[r²SCAN + SOC] Ca1 Hf1 O6 W1 [P3̄1c]: spin-splitting energy ΔE (VB) = 0.00 meV, valence-band spin-splitting coefficient α = 0.00 eV Å, conduction-band spin splitting = 0.00 meV, CB spin-splitting coefficient α = 0.00 eV Å
[r²SCAN + SOC] wurtzite-stannite Cu₂CdGeS₄: spin-splitting energy ΔE (VB) = 1 meV, conduction-band spin splitting = 0.00 meV
[r²SCAN + SOC] Li5 Nb1 O5 [C2/m]: spin-splitting energy ΔE (VB) = 0.00 meV, valence-band spin-splitting coefficient α = 0.00 eV Å, conduction-band spin splitting = 0.00 meV, CB spin-splitting coefficient α = 0.00 eV Å
[r²SCAN + SOC] C₁₀H₁₇Cl₅ORuS₂ [P1̄]: spin-splitting energy ΔE (VB) = 0.00 meV, valence-band spin-splitting coefficient α = 0.00 eV Å, conduction-band spin splitting = 0.00 meV, CB spin-splitting coefficient α = 0.00 eV Å
[r²SCAN + SOC] CuC₄ONH₇Cl [C2/m]: spin-splitting energy ΔE (VB) = 0.00 meV, valence-band spin-splitting coefficient α = 0.00 eV Å, conduction-band spin splitting = 0.00 meV, CB spin-splitting coefficient α = 0.00 eV Å
[r²SCAN + SOC] As2 In2 Sr1 [P2/m]: spin-splitting energy ΔE (VB) = 0.00 meV, valence-band spin-splitting coefficient α = 0.00 eV Å, conduction-band spin splitting = 0.00 meV, CB spin-splitting coefficient α = 0.00 eV Å
[r²SCAN + SOC] B1 Br1 Mg2 N2 [C2/c]: spin-splitting energy ΔE (VB) = 0.00 meV, valence-band spin-splitting coefficient α = 0.00 eV Å, conduction-band spin splitting = 0.00 meV, CB spin-splitting coefficient α = 0.00 eV Å
[r²SCAN + SOC] Ba1 Cl6 Na1 Sc1 [P3̄1c]: spin-splitting energy ΔE (VB) = 0.00 meV, valence-band spin-splitting coefficient α = 0.00 eV Å, conduction-band spin splitting = 0.00 meV, CB spin-splitting coefficient α = 0.00 eV Å
[r²SCAN + SOC] C17H10AgF5N4O2 [P-1]: spin-splitting energy ΔE (VB) = 0.00 meV, valence-band spin-splitting coefficient α = 0.00 eV Å, conduction-band spin splitting = 0.00 meV, CB spin-splitting coefficient α = 0.00 eV Å
[r²SCAN + SOC] Cs4RbCl5 [Immm]: spin-splitting energy ΔE (VB) = 0.00 meV, valence-band spin-splitting coefficient α = 0.00 eV Å, conduction-band spin splitting = 0.00 meV, CB spin-splitting coefficient α = 0.00 eV Å
[r²SCAN + SOC] ordered K₀.₇₅Na₀.₂₅Te [Immm]: spin-splitting energy ΔE (VB) = 0.00 meV, valence-band spin-splitting coefficient α = 0.00 eV Å, conduction-band spin splitting = 0.00 meV, CB spin-splitting coefficient α = 0.00 eV Å
[r²SCAN + SOC] B1 Na3 P2 [P2₁/c]: spin-splitting energy ΔE (VB) = 0.00 meV, valence-band spin-splitting coefficient α = 0.00 eV Å, conduction-band spin splitting = 0.00 meV, CB spin-splitting coefficient α = 0.00 eV Å
[r²SCAN + SOC] C₁₄H₁₀ClP [P2₁]: spin-splitting energy ΔE (VB) = 0.00 meV, conduction-band spin splitting = 0.00 meV
[r²SCAN + SOC] HgCdZnF6 [P-31c]: spin-splitting energy ΔE (VB) = 0.00 meV, valence-band spin-splitting coefficient α = 0.00 eV Å, conduction-band spin splitting = 0.00 meV, CB spin-splitting coefficient α = 0.00 eV Å
[r²SCAN + SOC] Al1 Cu1 S1 Se1 [I2₁2₁2₁]: spin-splitting energy ΔE (VB) = 2 meV, valence-band spin-splitting coefficient α = 0.07 eV Å, conduction-band spin splitting = 0.00 meV
[r²SCAN + SOC] K3 Pa1 Te4 [Cmmm]: spin-splitting energy ΔE (VB) = 0.00 meV, valence-band spin-splitting coefficient α = 0.00 eV Å, conduction-band spin splitting = 0.00 meV, CB spin-splitting coefficient α = 0.00 eV Å
[r²SCAN + SOC] alpha-Ti(HPO₄)₂·H₂O: spin-splitting energy ΔE (VB) = 0.00 meV, valence-band spin-splitting coefficient α = 0.00 eV Å, conduction-band spin splitting = 0.00 meV, CB spin-splitting coefficient α = 0.00 eV Å
[r²SCAN + SOC] CH5NTeZn [Pbca]: spin-splitting energy ΔE (VB) = 0.00 meV, valence-band spin-splitting coefficient α = 0.00 eV Å, conduction-band spin splitting = 0.00 meV, CB spin-splitting coefficient α = 0.00 eV Å
[r²SCAN + SOC] KNaPb2As2 [P3m1]: spin-splitting energy ΔE (VB) = 140 meV, conduction-band spin splitting = 250 meV, CB spin-splitting coefficient α = 2.1 eV Å
[r²SCAN + SOC] Ca1 F8 Hg3 [Pm3̄m]: spin-splitting energy ΔE (VB) = 0.00 meV, valence-band spin-splitting coefficient α = 0.00 eV Å, conduction-band spin splitting = 0.00 meV, CB spin-splitting coefficient α = 0.00 eV Å
[r²SCAN + SOC] Pt1 Se1 Sn1 [Pca2₁]: spin-splitting energy ΔE (VB) = 40 meV, conduction-band spin splitting = 67 meV
[r²SCAN + SOC] ordered Mg₀.₇₅Zn₀.₂₅Br₂ [R3̄m]: spin-splitting energy ΔE (VB) = 0.00 meV, valence-band spin-splitting coefficient α = 0.00 eV Å, conduction-band spin splitting = 0.00 meV, CB spin-splitting coefficient α = 0.00 eV Å
[r²SCAN + SOC] Ag1 N1 O3 [R3̄c]: spin-splitting energy ΔE (VB) = 0.00 meV, valence-band spin-splitting coefficient α = 0.00 eV Å, conduction-band spin splitting = 0.00 meV, CB spin-splitting coefficient α = 0.00 eV Å
[r²SCAN + SOC] Al2 Ba3 Te6 [C2/c]: spin-splitting energy ΔE (VB) = 0.00 meV, valence-band spin-splitting coefficient α = 0.00 eV Å, conduction-band spin splitting = 0.00 meV, CB spin-splitting coefficient α = 0.00 eV Å
[r²SCAN + SOC] Br1 Te1 Y1 [Pmmn]: spin-splitting energy ΔE (VB) = 0.00 meV, valence-band spin-splitting coefficient α = 0.00 eV Å, conduction-band spin splitting = 0.00 meV, CB spin-splitting coefficient α = 0.00 eV Å
[r²SCAN + SOC] scheelite-type NaLaW₂O₈ [I4̄]: spin-splitting energy ΔE (VB) = 0.00 meV, conduction-band spin splitting = 0.00 meV
[r²SCAN + SOC] La3 O24 Y13 [C2]: spin-splitting energy ΔE (VB) = 10 meV, conduction-band spin splitting = 0.00 meV
[r²SCAN + SOC] AsSO5 [P-1]: spin-splitting energy ΔE (VB) = 0.00 meV, valence-band spin-splitting coefficient α = 0.00 eV Å, conduction-band spin splitting = 0.00 meV, CB spin-splitting coefficient α = 0.00 eV Å
[r²SCAN + SOC] Ba1 Ge1 Li2 S1 Se3 [Cm]: spin-splitting energy ΔE (VB) = 3 meV, valence-band spin-splitting coefficient α = 0.12 eV Å, conduction-band spin splitting = 0.00 meV, CB spin-splitting coefficient α = 0.07 eV Å
[r²SCAN + SOC] Ba1 Cs4 F6 [R3̄c]: spin-splitting energy ΔE (VB) = 0.00 meV, valence-band spin-splitting coefficient α = 0.00 eV Å, conduction-band spin splitting = 0.00 meV, CB spin-splitting coefficient α = 0.00 eV Å
[r²SCAN + SOC] Li1 Nb13 O33 [C2/m]: spin-splitting energy ΔE (VB) = 0.00 meV, valence-band spin-splitting coefficient α = 0.00 eV Å, conduction-band spin splitting = 0.00 meV, CB spin-splitting coefficient α = 0.00 eV Å
[r²SCAN + SOC] Fr1 S2 Y1 [P6₃/mmc]: spin-splitting energy ΔE (VB) = 0.00 meV, valence-band spin-splitting coefficient α = 0.00 eV Å, conduction-band spin splitting = 0.00 meV, CB spin-splitting coefficient α = 0.00 eV Å